Calculated properties

DFT-PBEsol gives the (110) surface of RuB2 (space group Pmmn) (4.9 Å film) an electronic density of states near the Fermi level (within about 0.2 eV) of 0.408 states/eV per atom.